With the learned potential PET-MAD (on structures that it relaxed and DFT didn't), we obtain for RbBaH3 in P4/nmm (ion: H, by: vacancy) a hydrogen vacancy migration energy E_m (machine-learning interatomic potential) of 0.39 eV and an activation energy for hydrogen migration in all three dimensions by the vacancy mechanism, from a machine-learned interatomic potential of 0.98 eV.